| compound | space group | method | result |
|---|---|---|---|
| Os2Th | #227 | PBEsol | intrinsic coherence length ξ0 46 nm; λ⟨ω²⟩ 113 meV²; relative width of the superconducting gap distribution on the Fermi surface 54 %; defect-free London length λL 91 nm; ωln 9.7 meV |
| Cu2SeS | P-4m2 | PBEsol | intrinsic coherence length ξ0 252 nm; λ⟨ω²⟩ 187 meV²; relative width of the superconducting gap distribution on the Fermi surface 33 %; defect-free London length λL 47 nm; ωln 10.4 meV |
| Mg3Ga | Pm-3m | PBEsol | intrinsic coherence length ξ0 1411 nm; λ⟨ω²⟩ 142 meV²; defect-free London length λL 30 nm; ωln 13.5 meV |
| ZnPdLu | #189 | PBEsol | intrinsic coherence length ξ0 208 nm; λ⟨ω²⟩ 85 meV²; relative width of the superconducting gap distribution on the Fermi surface 32 %; defect-free London length λL 63 nm; ωln 9.5 meV |
| MgLa3 | #221 | PBEsol | intrinsic coherence length ξ0 36 nm; λ⟨ω²⟩ 72 meV²; relative width of the superconducting gap distribution on the Fermi surface 20 %; defect-free London length λL 64 nm; ωln 5.9 meV |
| NaCl-type InTe | - | PBEsol | intrinsic coherence length ξ0 561 nm; λ⟨ω²⟩ 61 meV²; relative width of the superconducting gap distribution on the Fermi surface 29 %; defect-free London length λL 37 nm; ωln 8.4 meV |
| Bi2CoHf6 | #189 | PBEsol | intrinsic coherence length ξ0 874 nm; λ⟨ω²⟩ 83 meV²; defect-free London length λL 73 nm; ωln 10.5 meV |
| NiAs-type PdSb | - | PBEsol | intrinsic coherence length ξ0 1124 nm; λ⟨ω²⟩ 66 meV²; defect-free London length λL 36 nm; ωln 9.0 meV |